Computed values

| formula | space group | case | method | remark | static permittivity | measured |
|---|---|---|---|---|---|---|
| CaSnSeO6 | P312 | - | PBEsol | - | 10.6 | - |
| La$_{6}$UO$_{12}$ | R-3, rhombohedral | under biaxial strain of +1.5% in the (0001) plane | PBEsol | - | 19.1 | - |
| Ba$_{2}$BiAsO$_{6}$ | Fm-3m, cubic | - | PBEsol | - | 42.6 | - |
| ScF3 | Pm-3m | - | PBEsol | - | 8.1 | - |
| wolframite InTaO$_{4}$ | P2/c, monoclinic | under uniaxial strain of -1% in the [100] direction | PBEsol | - | 17.6 | - |
| Cs2 S4 U1 | I4/mmm, #139 | - | r2SCAN+D4 | doubtful | 18.2 | - |
| CsHBr$_{2}$ | I4/mcm, tetragonal | - | SG4 | - | 7.6 | - |
| 36H-SiC | P3m1 | +1% biaxial strain in the (0001) plane | PBEsol | - | 10.7 | unstrained SiC (phase not stated): static permittivity = 10 (labelled high frequency) |
| Mg$_{2}$YTaO$_{6}$ | R3, rhombohedral | - | PBEsol | - | 16.3 | - |
| C$_{6}$H$_{8}$F$_{4}$Hg$_{2}$N$_{2}$ | P-1, triclinic | - | r2SCAN+D4 | - | 6.3 | - |
| H$_{8}$NC$_{3}$Cl | P2$_{1}$/c, monoclinic | under uniaxial strain of +1.2% in the [010] direction | PBEsol | - | 4.1 | - |
| CaSiN$_{2}$ | I-42d, tetragonal | - | PBEsol | - | 14.8 | - |
| Cs$_{2}$SnF$_{6}$ | Fm-3m, cubic | - | PBEsol | - | 7.2 | - |
| CaZn$_{2}$O$_{3}$ | P3m1, trigonal | under 3 GPa pressure | PBEsol | doubtful | 9.3 | - |
| Ba$_{3}$SSe$_{2}$ | P-3m1, trigonal | - | PBEsol | - | 14.1 | - |
| RbTiPO$_{5}$ | Pna2$_{1}$, orthorhombic | - | PBEsol | - | 19.9 | static permittivity = 13 (orthorhombic, single crystal, effective value) |
| BaB$_{2}$O$_{4}$ | R3c, rhombohedral | under uniaxial strain of -1% in the [0001] direction | PBEsol | - | 8.1 | unstrained BaB2O4 (β, R3c): static permittivity = 8.1 (along c, constant stress) |
| Cs$_{2}$PtF$_{6}$ | Fm-3m, cubic | - | PBEsol | - | 5.5 | - |
| Li$_{4}$UO$_{5}$ | I4/m, tetragonal | under biaxial strain of +1.5% in the (001) plane | PBEsol | - | 17.3 | - |
| ordered Ga$_{0.25}$Al$_{0.75}$P | Pmm2, orthorhombic | under biaxial strain of -1.5% in the (100) plane | PBEsol | doubtful | 11.0 | - |
| RbBrF$_{2}$ | R-3m, rhombohedral | - | PBEsol | - | 5.3 | - |
| NaC$_{9}$H$_{7}$O$_{7}$ | P-1, triclinic | under uniaxial strain of -0.5% in the [001] direction | r2SCAN | - | 4.3 | - |
| Fr$_{3}$HCl$_{2}$ | P-3m1, trigonal | - | PBEsol | - | 7.7 | - |
| Sr$_{2}$Pd$_{2}$TeSeO$_{12}$ | C2, monoclinic | - | PBEsol | - | 10.4 | - |
| HfSn$_{3}$O$_{8}$ | Cmmm, orthorhombic | - | PBEsol | - | 14.5 | - |
| CaC$_{2}$ | I4/mmm, tetragonal | under biaxial strain of +4.5% in the (001) plane, other dimensions fixed | PBEsol | - | 13.6 | - |
| Cs$_{2}$UO$_{4}$ | I4/mmm, tetragonal | under biaxial strain of +0.75% in the (001) plane | PBEsol | - | 13.0 | - |
| rock-salt NaCl | Fm-3m | +2.25% biaxial strain in the (110) plane | LDA | - | 5.8 | unstrained NaCl (halite, Fm-3m): static permittivity = 5.9 (100 Hz to 10 MHz) |
| Al1 Ge1 O6 Ta1 | P4$_2$nm, #102 | - | PBEsol | - | 20.3 | - |
| matlockite-type BaFCl | P4/nmm | - | PBEsol | - | 8.8 | - |
| LiNbRuSi | F-43m, cubic | - | SG4 | - | 41.2 | - |
| OsP4 | C2221 | - | PBEsol | doubtful | 23.4 | - |